cubic TiV2Mo in Fm-3m, cubic was studied in PET-MAD-S 1.6 (machine-learned potential), where its average volume per atom equals 14.7 Å3/atom.

Lutetium replacing indium (Lu_In) in InP (sublattice concentration 1/16) was studied in rVV10 (remark: doubtful: it includes the strain energy of another functional's geometry), where its energy of substitution equals -1.36 eV.

tetragonal Y2Mn3NiSi4 in P-4m2, tetragonal was studied in DFT-PBEsol, where its net magnetization equals 0.33 μB/atom.

The neutral sulfur vacancy (V_S) (site 2 of 3) in monoclinic BeZn5S3Se3 in Cm, monoclinic (36-atom simulation cell, with respect to the elemental phases) was studied in DFT (r2SCAN), where its defect formation energy equals 3.94 eV.

Within hybrid DFT (HSE06), a slab cut parallel to the (101) plane of NiCuIn4 (parent-cubic {111} orientation, thickness of about 7 Å, with replacement of the outermost indium by aluminum) is found to have a computed energy gap of 0.00 eV.

Within DFT (r2SCAN), tetragonal La2Pt2PAsO2 in P4mm, tetragonal is found to have a density of electronic states g(E) within roughly 0.4 eV on either side of the Fermi level of 0.373 states/eV per atom.

Within r2SCAN+SOC, a neutral nitrogen interstitial (N_i) in hexagonal TaNi7 in P-6m2, hexagonal (supercell of 24 atoms, under tantalum-rich conditions) (remark: doubtful: it includes the strain energy of another functional's geometry) is found to have a defect formation energy of 0.28 eV.

Within r2SCAN+SOC, hafnium replacing niobium (Hf_Nb) (site 4 of 4) in orthorhombic Ta3Nb4N7 in Amm2, orthorhombic (x_Hf = 25%) is found to have a density of electronic states g(E) within roughly 0.4 eV on either side of the Fermi level of 0.236 states/eV per atom.